Computed values

We ran HSE06 hybrid DFT on a Vac_{Cd} center in cadmium telluride (CdTe) (total spin moment of 0 μB in the 0 charge state and 1 μB in the -1 charge state) (remark: one charge is never the lowest (negative U); one vibration describes it poorly; such values missed their lab check) and found that its effective vibrational quantum ħΩ at charge 0 along the generalized coordinate Q between charge states 0 and -1 is 16 meV and its effective vibrational quantum ħΩ at charge -1 along the generalized coordinate Q between charge states 0 and -1 is 14 meV. We ran optB88-vdW on rev-vdW-DF2 geometries on an ordered monolayer of the carboxylic acid C12H24O2 (R-COOH → RCOO* + H*, R = undecyl, H* on a surface anion) on pristine AlN(10-10) (areal density 3.24 nm⁻², 1-molecule supercell) (remark: this kind of calculation missed its lab check; such changes were mostly too negative) and found that its work function change upon coating (vacuum level shift, no band bending) is -1.48 eV. We ran r2SCAN with half a core hole on an O atom (neighbours In at 2.15 Å (which has 5 O), In at 2.16 Å (6 O), In at 2.25 Å (4 O), In at 2.34 Å (5 O); 2.33 Å from the defect) at an O vacancy (charge 0; the missing O was bonded to 4 In; nearest metals In at 1.7 Å, In at 2.2 Å, In at 2.3 Å, In at 2.6 Å and In at 3.8 Å) in amorphous In2O3 (remark: such values missed their lab check; a learned potential made the glass; it may ionize in a larger cell; includes a lasting rearrangement of the glass) and found that its E_onset(with defect) − E_onset(without defect) for the same atom's O K-edge absorption is -0.67 eV and its centre-of-gravity shift of the O K-edge absorption spectrum with respect to the same atom in the defect-free cell is -0.63 eV. When the reaction HfH* + 3 F* → Hf vacancy + HfHF3(g) at a top Hf atom (originally bonded to 6 F) on amorphous HfOF2 (1.39 nm² cell) is calculated with HSE06-D3(BJ)//r2SCAN+rVV10 (remark: not checked against measurements; one site of one small amorphous model), the E_des(etch product) is 2.52 eV. We ran r2SCAN+rVV10 on a surface N atom (bonded to 2 Ta, and to C of the adsorbate; 0.8 Å above the adsorbate-free surface's top heavy atom) beside reacted CF2 (split into C (on N and Ta) and 2 × F (on Ta)) on bare cubic TaN(100), distorted (coverage 0.65 per nm²) (remark: the thin slab distorts; the surface is metastable, as it has a lower form; other products may be lower) and found that its nitrogen–tantalum bond length is 2.05 angstrom and its N–C bond length to the adsorbate is 1.38 angstrom. When Ir diffusion along the (10-11)[1-210] symmetric tilt grain boundary in hcp Ru is calculated with RPBE (remark: the same calculation in r2SCAN missed its lab check), the segregation energy from the energetically most favorable site in bulk ruthenium (negative if exothermic) is -0.01 eV. When a freestanding ZrO₂ membrane with (001) faces and 6 cation layers, derived from the monoclinic P21/c polymorph (2×1 cell, bare faces, 1 calcium in place of zirconium and 1 oxygen vacancy per 54 Å² cell, dopants in the first cation layer from the surface) is calculated with LDA on r2SCAN+rVV10 geometries (remark: not checked against measurements), the energy of solution per Ca ion, rock-salt CaO taken up, monoclinic ZrO₂ given off is -0.841 eV per Ca and the doping-induced change in the vacuum level difference (dopant-side surface minus opposite surface) is -1.37 eV. When P63mc 4H-SiC with 2.78% O occupancy of the C sublattice (1.3×10²¹ cm⁻³) (periodic array of neutral dopants, site beside 4 Si (quasi-cubic), at the undoped r2SCAN lattice, lowest competing form, site symmetry m) is calculated with r2SCAN meta-GGA (remark: not checked against measurements), the energy relative to the preferred form with site symmetry m is 0.06 eV, the mean nearest-neighbour distance of oxygen is 2.034 angstrom, the shortest O nearest-neighbor distance is 1.681 angstrom, the longest O nearest-neighbor bond length is 2.430 angstrom and the displacement of the O atom from its ideal lattice site is 0.71 angstrom. We ran LAK on r2SCAN geometries on an O atom (bonded to 2 In, 1 Ga and 1 Zn; to 1 In, 1 Ga and 1 Zn without the defect; 3.74 Å from the defect) at interstitial H (charge -1; as a hydroxyl; nearest metals Zn at 2.4 Å, In at 2.5 Å, In at 2.5 Å, Ga at 2.7 Å and Ga at 2.7 Å) in amorphous In-Ga-Zn-O (In:Ga:Zn = 2:3:1) (remark: such values missed their lab check; a learned potential made the glass; metals trap two of the electrons, and in HSE06 such forms are almost never as stable as charge +1) and found that its ¹⁷O QCC (C_Q) is -3.97 MHz. We ran DFT (PBEsol) on Pt segregant at the N-terminated Cu(111)/WC-type TaN(0001) coincidence interface (1 solute per 0.66 nm², 4:3 surface unit cell match, twist angle 30°, TaN strain -0.6% and -0.6%) (remark: the same calculation in r2SCAN missed its lab check; an idealized interface, with no sites tried inside the TaN; the fracture surfaces are metastable) and found that its Rice-Wang ΔW_sep per solute, solute retained on the cleaved TaN surface (< 0 embrittling) is 2.49 eV. When vanadium (V, which isn't a vacancy) on Si's site next to a vacancy of C in 4H-SiC [P63mc] (on the hexagonal site of C and the hexagonal site of Si, net spin 1 μB at charge +2 and 2 μB at charge +1, in a metastable form at charge +2) is calculated with r2SCAN meta-GGA (remark: one charge would lose its carrier to a band; such values missed their lab check), the 0 K emission peak width (FWHM) for capture of a CBM electron by the +2 charge state is 0.35 eV. We ran r2SCAN meta-GGA on interstitial Au diffusion in rhodium silicide (RhSi) [Pnma] (short axis b, intermediate axis a, long axis c) (remark: not checked against measurements) and found that its migration energy along [010] is 0.87 eV, its migration barrier in all three dimensions is 1.66 eV and its solution energy at the highest saddle point, relative to bulk Au is 4.76 eV. We ran ωB97M-V/C-PCM//B3LYP-D4 on the aqueous cleavage of the Ga-O bond of Ga(OH)2(H2O)-OSn(OH)3 (a cluster model of an oxide of In, Ga, Zn or Sn, such as IGZO or ITO) by water (hydrolysis in pure water, 3 additional explicit water molecules) (remark: this method missed its lab check; the change with temperature is unreliable; the metal has fewer neighbors than in many solids, so may react far more easily than its film; the metal may hold too few waters; ωB97M-V's barriers on metals are below measured ones; forms with a further bridge, which can be much lower, were left out) and found that its log10 of the Eyring rate constant per bond (s⁻¹) in pure water at 80 °C is 8.0 and its log10 of the Eyring rate constant per bond (s⁻¹) in pure water at 160 °C is 9.0. We ran r2SCAN ΔSCF on r2SCAN+rVV10 geometries on a surface C atom (bonded to 3 H, and to O of the adsorbate; level with the adsorbate-free surface's top heavy atom) beside reacted O3 (turned into CH3O3 (with CH3 from the slab, on Si)) on a-SiO₂ capped with 2.1 trimethylsiloxy and 2.1 OH groups per nm² (adsorption density 0.69 nm⁻²) (remark: its lab check passed, but had no case like this; one small patch, and a learned potential made the glass; the surface is metastable, as it has a lower form; other products may be lower) and found that its C 1s binding energy (referenced to the vacuum level of the adsorbate-free surface, calibrated to one measured line) is 291.15 eV. We ran r2SCAN+rVV10 on the reaction Ti(OiPr)4 → Ti(OiPr)3* + OiPr* (dissociative adsorption) on bare monoclinic ZrO2(-111) (1.33 nm² cell) and found that its post-reaction bond distance R(Ti-O) of the newly formed bond is 2.13 angstrom and its post-reaction bond distance R(O-Zr) of the newly formed bond is 1.98 angstrom. We ran r2SCAN meta-GGA on a freestanding 0.87-nm-diameter nanowire oriented along the [110] direction of trimolybdenum silicide (Mo₃Si) [Pm-3n] (28-atom Mo₂₁Si₇ repeat unit, axial transport at 300 K, atomic-sphere projection) and found that its ballistic conductance projected onto the under-coordinated atoms, normalised to the total is 91.0 %. We ran LAK on r2SCAN geometries on a Ga atom (neighbours O at 1.86, 1.92, 2.11 and 2.25 Å; H at 1.53 Å; nearest metal Ga at 2.85 Å; 1.53 Å from the defect) at an O vacancy holding two H (charge 0; as two H on metals; the missing O was bonded to 2 In and 1 Ga; nearest metals Ga at 1.9 Å, Ga at 2.7 Å, In at 2.9 Å, Ga at 3.2 Å and In at 3.3 Å) in amorphous In-Ga mixed oxide with a molar In-to-Ga ratio of 1:2 (remark: such values missed their lab check; a learned potential made the glass) and found that its ⁷¹Ga quadrupole coupling C_Q (eQV_zz/h) is -43.0 MHz and its η (EFG) is 0.51. When a Mn_{Ga} center in gallium antimonide (GaSb) (q = -1, spin state 2S = 5) is calculated with DFT (PBEsol) (remark: the host's gap nearly or wholly closes in this functional), the isotropic on-site force constant of Mn is 7.3 eV/Å². When Ce-substituted Pbca HfO₂ (antipolar orthorhombic), Ce/(all cations) = 12.5% (εxx = εyy = +2% referred to the polar phase's (111) plane, this phase's own lowest-energy orientation, one SQS realization, Hf₂₈Ce₄O₆₄) is calculated with HSE06 on r2SCAN+rVV10 geometries (remark: not checked against measurements), the theoretical VBM–CBM gap (counting any defect levels) is 3.81 eV. When the reaction SiH4(g) → SiH3* + H* (dissociative adsorption; SiH3 goes to the Ge atom and H to the B atom) at the two atoms of one dimer (bare Ge and bare B) on clean Ge(001)-2×1 (2.56 nm² cell) is calculated with r2SCAN+rVV10 (remark: this method missed its lab check on barriers; a higher saddle may lie on the way; the saddle covers only a later part of the step), the ΔE‡ (from the start of the path) is 0.03 eV and the transition-state energy relative to the separated reactants is -0.53 eV. When an O atom (bonded to 3 In; 2.99 Å from the defect) at an O vacancy holding one H (charge -1; as H on metal; the missing O was bonded to 2 In and 1 Ga; nearest metals In at 1.9 Å, In at 2.0 Å, Ga at 2.8 Å, In at 3.4 Å and In at 3.4 Å) in amorphous In-Ga mixed oxide with a molar In-to-Ga ratio of 2:1 is calculated with HSE06 on r2SCAN geometries (remark: such values missed their lab check; a learned potential made the glass; it may ionize in a larger cell; metals trap two of the electrons, and in HSE06 such forms are almost never as stable as charge +1; includes a lasting rearrangement of the glass), the ¹⁷O QCC (C_Q) is 2.26 MHz. We ran LAK on r2SCAN geometries on an O atom (bonded to 3 Ga; 3.17 Å from the defect) at an O vacancy with two H 3.9 and 4.1 Å away (charge 0; as two H on metals; the missing O was bonded to 3 Ga; the metals nearest to the vacant site are Ga at 2.1 Å, Ga at 2.1 Å, Ga at 2.8 Å, Ga at 2.9 Å and Ga at 2.9 Å) in amorphous In-Ga mixed oxide with a molar In-to-Ga ratio of 1:5 (remark: such values missed their lab check; a learned potential made the glass; includes a lasting rearrangement of the glass) and found that its ¹⁷O QCC (C_Q) is 5.93 MHz. When a Cd_{Ge} center in argutite (germanium dioxide) (charge -1, spin 1/2, about D2h symmetry, nucleus: Ge with 6 O at 1.87 to 1.91 Å, 5.76 Å from the atom with the most spin, mean of 2 alike) is calculated with r2SCAN on HSE06 geometries, the ∫(ρ↑ − ρ↓) dV over the atom's Voronoi cell is 0.000 electrons. When those unreacted N-H bonds that were held in place (17 per cell) around the step N-HfCl3* + N2H4 → N-HfCl2(NHNH2)* + HCl (earlier: HfCl4 binds at N-H and loses Cl as HCl) on β-Si3N4(0001) with 6.0 NH2 and 6.0 NH per nm² (1.5 nm² cell) is calculated with finite-field PBEsol (remark: not checked against measurements; the product may have lower forms; each bond is taken as a local mode), the total IR intensity of their stretching modes after the reaction step (electric field normal to the surface) is 119 km/mol.